First-principles data

At the rev-vdW-DF2 level, In$_{2}$GaN$_{2}$As in P3m1 shows a volume per atom of 18.5 Å³/atom.